Relaxed structures from a DFT study of Zn on Al's site next to a vacancy of Al in Al2O3 (R-3c)

They can include metastable forms, forms that only their symmetry keeps from distorting, and reference structures, such as a clean host or a free molecule. Many lattices were held, and may come from another functional. Learned potentials proposed many of the starting structures, and made any amorphous part.

A supercell with the defect (74 Al, 114 O and 1 Zn atoms, charge -1, net moment 3 μB), relaxed in HSE06:
189
Lattice="4.7596 10.9917 -4.3321 7.1393 -9.6178 -4.3321 -11.8989 -1.374 -4.3321" pbc="T T T"
Al 0.003 0.002 -11.075
Al -0.006 -2.746 -10.592
Al -2.378 1.381 -10.586
Al 2.384 1.372 -10.587
O -3.108 -2.863 -9.752
O 1.648 -2.855 -9.753
O -0.728 -1.262 -9.761
O -3.302 -0.001 -9.766
O 1.462 -0.004 -9.764
O -0.725 1.262 -9.768
O -3.113 2.862 -9.755
O 1.654 2.863 -9.761
O -3.112 5.383 -9.753
O -3.1 -5.383 -9.744
O -0.92 -4.124 -9.746
O 4.032 -1.267 -9.741
O 6.207 -0.014 -9.73
O 4.039 1.262 -9.743
O -0.922 4.126 -9.75
Al -4.752 -5.475 -8.894
Al 0.004 -5.487 -8.909
Al -2.375 -1.363 -8.903
Al 2.373 -1.371 -8.907
Al 7.125 -1.403 -8.892
Al -4.752 2.742 -8.9
Al -0.009 2.744 -8.903
Al 4.751 2.75 -8.895
Al -2.372 6.856 -8.907
Al -4.78 -8.221 -8.415
Al -2.375 -4.119 -8.427
Al 2.384 -4.121 -8.432
Al -4.738 0.009 -8.408
Al -0.015 0.011 -8.415
Al 4.755 -0.002 -8.412
Al 9.515 -0.021 -8.414
Al -2.382 4.097 -8.408
Al 2.376 4.117 -8.427
Al -4.737 8.252 -8.426
O -3.835 -9.614 -7.598
O -1.634 -8.353 -7.583
O -6.428 -8.34 -7.567
O -4.028 -6.754 -7.574
O 0.723 -6.744 -7.575
O -6.222 -5.483 -7.57
O -1.46 -5.497 -7.582
O 3.299 -5.493 -7.574
O 5.495 -4.264 -7.578
O -4.029 -4.237 -7.585
O 0.729 -4.231 -7.584
O -1.644 -2.65 -7.592
O 7.856 -2.651 -7.575
O -6.404 -2.636 -7.582
O 3.115 -2.639 -7.583
O -3.843 -1.405 -7.621
O 0.93 -1.371 -7.595
O 5.677 -1.385 -7.578
O 10.431 -1.39 -7.56
O -6.4 -0.117 -7.582
O -1.654 -0.125 -7.6
O 3.115 -0.114 -7.585
O 7.862 -0.118 -7.584
O -4.033 1.49 -7.588
O 0.768 1.495 -7.639
O 5.493 1.482 -7.58
O 10.25 1.49 -7.603
O -6.224 2.748 -7.586
O -1.447 2.749 -7.594
O 3.313 2.746 -7.592
O 8.059 2.749 -7.588
O -4.055 4.036 -7.621
O 0.734 4.017 -7.592
O 5.483 4.014 -7.574
O -6.417 5.609 -7.587
O -1.659 5.605 -7.583
O 3.105 5.593 -7.58
O -3.837 6.873 -7.579
O 0.912 6.858 -7.582
O -6.413 8.135 -7.596
O -1.643 8.133 -7.57
O -4.002 9.737 -7.556
Al -7.146 -6.859 -6.723
Al -2.379 -6.874 -6.739
Al 2.346 -6.795 -6.698
Al 9.513 -2.755 -6.733
Al -4.751 -2.747 -6.74
Al 0.004 -2.736 -6.743
Al 4.749 -2.738 -6.723
Al -7.127 1.366 -6.744
Al 2.378 1.374 -6.746
Al 7.14 1.372 -6.728
Al -4.765 5.495 -6.746
Al -0.009 5.483 -6.743
Al 4.756 5.5 -6.737
Al -2.375 9.606 -6.719
Al -2.365 1.371 -6.532
Al -4.758 -5.498 -6.252
Al -0.023 -5.482 -6.259
Al -7.136 -1.384 -6.252
Al -2.363 -1.382 -6.276
Al 2.371 -1.363 -6.252
Al -4.756 2.747 -6.279
Al 0.008 2.738 -6.277
Al 4.762 2.747 -6.253
Al -9.499 2.755 -6.262
Al -2.386 6.862 -6.257
Al 2.37 6.851 -6.259
Al 7.132 6.88 -6.252
Al 2.366 -9.65 -6.205
Al 4.755 -5.459 -6.204
Al 7.141 -1.373 -6.249
O -3.124 0.026 -5.491
O -0.827 1.371 -5.522
O -3.16 2.698 -5.502
O 1.683 2.657 -5.452
O 4.023 -9.722 -5.427
O 1.643 -8.127 -5.386
O 6.346 -7.99 -5.412
O -0.921 -6.869 -5.417
O 3.823 -6.868 -5.445
O -3.105 -5.61 -5.418
O 1.635 -5.596 -5.405
O 6.417 -5.555 -5.386
O -5.482 -4.016 -5.411
O -0.734 -4.014 -5.416
O 4.02 -3.996 -5.402
O -8.025 -2.773 -5.416
O -3.302 -2.765 -5.424
O 1.464 -2.758 -5.436
O 6.21 -2.741 -5.412
O -10.099 -1.493 -5.374
O -5.484 -1.493 -5.413
O -0.715 -1.501 -5.443
O 4.03 -1.482 -5.413
O -7.842 0.116 -5.407
O 1.666 0.122 -5.433
O 6.409 0.112 -5.423
O -10.422 1.381 -5.41
O -5.674 1.37 -5.418
O 3.851 1.375 -5.419
O -7.857 2.64 -5.414
O 6.412 2.637 -5.422
O -5.499 4.242 -5.424
O -0.731 4.233 -5.422
O 4.034 4.23 -5.415
O -3.31 5.497 -5.416
O 1.454 5.488 -5.413
O 6.213 5.495 -5.424
O -0.743 6.744 -5.408
O 4.022 6.739 -5.412
O 1.603 8.323 -5.416
O 6.4 8.361 -5.42
O 3.738 9.5 -5.384
Al 4.748 -8.236 -4.574
Al -2.384 -4.127 -4.573
Al 2.362 -4.105 -4.558
Al -9.49 0.012 -4.561
Al -4.665 -0.009 -4.637
Al 4.766 0.007 -4.569
Al -0.046 0.077 -4.577
Al -2.429 4.045 -4.644
Al 2.386 4.114 -4.578
Al 4.754 8.226 -4.57
Al 2.366 -6.871 -4.069
Al -4.758 -2.749 -4.095
Al -0.016 -2.727 -4.11
Al 4.754 -2.738 -4.075
Al -7.115 1.383 -4.107
Al 2.377 1.373 -4.111
Al -0.001 5.471 -4.103
Al 4.761 5.489 -4.096
O 3.104 -5.381 -3.257
O 0.913 -4.116 -3.254
O -1.665 -2.895 -3.251
O 0.741 -1.274 -3.318
O -1.46 -0.14 -3.31
O 3.313 0.004 -3.253
O 0.741 1.327 -3.322
O 3.122 2.859 -3.251
O 3.1 -2.852 -3.246
O -4.035 -1.265 -3.238
O -6.186 0.031 -3.237
O -4.255 1.251 -3.222
O -1.55 3.076 -3.223
O 0.941 4.127 -3.242
O 3.113 5.384 -3.248
Al -2.402 -1.43 -2.386
Al 2.356 -1.35 -2.412
Al 0.081 2.718 -2.381
Zn 0.018 -0.007 -1.763

A supercell with the defect (74 Al, 114 O and 1 Zn atoms, charge -1, net moment 1 μB), relaxed in HSE06:
189
Lattice="4.7596 10.9917 -4.3321 7.1393 -9.6178 -4.3321 -11.8989 -1.374 -4.3321" pbc="T T T"
Al 0.003 0.002 -11.075
Al -0.006 -2.746 -10.592
Al -2.378 1.381 -10.586
Al 2.385 1.372 -10.587
O -3.108 -2.863 -9.752
O 1.648 -2.855 -9.753
O -0.728 -1.262 -9.761
O -3.301 -0.001 -9.766
O 1.462 -0.004 -9.764
O -0.725 1.262 -9.767
O -3.113 2.862 -9.755
O 1.654 2.863 -9.761
O -3.112 5.384 -9.753
O -3.1 -5.383 -9.743
O -0.92 -4.124 -9.746
O 4.032 -1.267 -9.741
O 6.207 -0.014 -9.73
O 4.039 1.262 -9.744
O -0.922 4.126 -9.75
Al -4.752 -5.475 -8.893
Al 0.005 -5.487 -8.909
Al -2.375 -1.363 -8.902
Al 2.373 -1.371 -8.906
Al 7.125 -1.403 -8.891
Al -4.752 2.742 -8.9
Al -0.009 2.744 -8.903
Al 4.751 2.75 -8.895
Al -2.372 6.856 -8.907
Al -4.781 -8.221 -8.415
Al -2.375 -4.119 -8.426
Al 2.384 -4.121 -8.432
Al -4.737 0.009 -8.408
Al -0.015 0.011 -8.414
Al 4.755 -0.002 -8.411
Al 9.515 -0.02 -8.413
Al -2.382 4.097 -8.408
Al 2.377 4.116 -8.427
Al -4.737 8.252 -8.426
O -3.836 -9.614 -7.598
O -1.634 -8.353 -7.584
O -6.428 -8.34 -7.567
O -4.028 -6.754 -7.574
O 0.723 -6.745 -7.575
O -6.222 -5.483 -7.57
O -1.46 -5.497 -7.582
O 3.299 -5.493 -7.574
O 5.496 -4.264 -7.578
O -4.028 -4.236 -7.585
O 0.729 -4.231 -7.584
O -1.645 -2.651 -7.592
O 7.857 -2.651 -7.575
O -6.404 -2.636 -7.582
O 3.116 -2.639 -7.584
O -3.844 -1.406 -7.621
O 0.931 -1.371 -7.595
O 5.677 -1.385 -7.579
O 10.431 -1.389 -7.56
O -6.4 -0.116 -7.581
O -1.653 -0.125 -7.6
O 3.115 -0.114 -7.585
O 7.862 -0.117 -7.584
O -4.034 1.49 -7.588
O 0.769 1.494 -7.639
O 5.493 1.482 -7.58
O 10.251 1.49 -7.602
O -6.224 2.748 -7.586
O -1.447 2.749 -7.593
O 3.313 2.745 -7.592
O 8.059 2.749 -7.588
O -4.055 4.036 -7.621
O 0.734 4.017 -7.592
O 5.484 4.014 -7.574
O -6.417 5.609 -7.587
O -1.659 5.605 -7.583
O 3.105 5.592 -7.58
O -3.837 6.873 -7.579
O 0.912 6.857 -7.582
O -6.413 8.136 -7.596
O -1.643 8.133 -7.57
O -4.002 9.736 -7.557
Al -7.146 -6.859 -6.723
Al -2.379 -6.874 -6.739
Al 2.345 -6.794 -6.697
Al 9.513 -2.755 -6.733
Al -4.751 -2.747 -6.74
Al 0.003 -2.736 -6.744
Al 4.749 -2.738 -6.722
Al -7.127 1.366 -6.744
Al 2.378 1.374 -6.746
Al 7.14 1.372 -6.728
Al -4.765 5.495 -6.746
Al -0.009 5.483 -6.743
Al 4.756 5.5 -6.737
Al -2.375 9.606 -6.719
Al -2.366 1.37 -6.53
Al -4.758 -5.498 -6.252
Al -0.023 -5.483 -6.259
Al -7.136 -1.384 -6.252
Al -2.364 -1.381 -6.276
Al 2.371 -1.363 -6.252
Al -4.756 2.746 -6.279
Al 0.008 2.738 -6.277
Al 4.762 2.747 -6.253
Al -9.499 2.755 -6.262
Al -2.386 6.862 -6.256
Al 2.371 6.851 -6.259
Al 7.133 6.881 -6.252
Al 2.366 -9.65 -6.204
Al 4.755 -5.459 -6.203
Al 7.141 -1.373 -6.249
O -3.124 0.025 -5.491
O -0.826 1.372 -5.522
O -3.16 2.698 -5.502
O 1.683 2.657 -5.452
O 4.023 -9.722 -5.428
O 1.643 -8.127 -5.387
O 6.345 -7.989 -5.412
O -0.921 -6.869 -5.417
O 3.823 -6.868 -5.445
O -3.105 -5.61 -5.418
O 1.635 -5.595 -5.405
O 6.417 -5.554 -5.385
O -5.482 -4.017 -5.411
O -0.734 -4.015 -5.416
O 4.02 -3.996 -5.402
O -8.026 -2.773 -5.415
O -3.302 -2.766 -5.423
O 1.465 -2.759 -5.436
O 6.211 -2.741 -5.412
O -10.099 -1.493 -5.373
O -5.485 -1.494 -5.413
O -0.714 -1.501 -5.443
O 4.03 -1.482 -5.413
O -7.842 0.116 -5.407
O 1.666 0.122 -5.432
O 6.409 0.112 -5.423
O -10.421 1.381 -5.411
O -5.673 1.37 -5.417
O 3.851 1.375 -5.418
O -7.857 2.64 -5.414
O 6.412 2.637 -5.422
O -5.499 4.242 -5.424
O -0.73 4.232 -5.422
O 4.034 4.23 -5.414
O -3.31 5.498 -5.417
O 1.454 5.488 -5.413
O 6.214 5.495 -5.424
O -0.743 6.744 -5.407
O 4.023 6.739 -5.412
O 1.603 8.323 -5.416
O 6.4 8.361 -5.42
O 3.738 9.5 -5.383
Al 4.748 -8.236 -4.574
Al -2.383 -4.127 -4.573
Al 2.362 -4.105 -4.558
Al -9.49 0.012 -4.561
Al -4.664 -0.01 -4.639
Al 4.766 0.007 -4.569
Al -0.046 0.077 -4.578
Al -2.429 4.045 -4.644
Al 2.386 4.114 -4.578
Al 4.754 8.226 -4.57
Al 2.366 -6.871 -4.069
Al -4.758 -2.749 -4.094
Al -0.016 -2.727 -4.111
Al 4.754 -2.737 -4.074
Al -7.115 1.383 -4.107
Al 2.377 1.373 -4.111
Al -0.001 5.471 -4.103
Al 4.761 5.49 -4.096
O 3.104 -5.381 -3.257
O 0.913 -4.116 -3.254
O -1.664 -2.896 -3.251
O 0.741 -1.275 -3.319
O -1.46 -0.144 -3.311
O 3.312 0.004 -3.253
O 0.741 1.327 -3.322
O 3.122 2.858 -3.251
O 3.1 -2.852 -3.245
O -4.035 -1.265 -3.237
O -6.185 0.031 -3.238
O -4.256 1.251 -3.221
O -1.55 3.079 -3.222
O 0.941 4.127 -3.242
O 3.113 5.384 -3.248
Al -2.402 -1.431 -2.385
Al 2.356 -1.35 -2.411
Al 0.081 2.719 -2.38
Zn 0.017 -0.006 -1.764
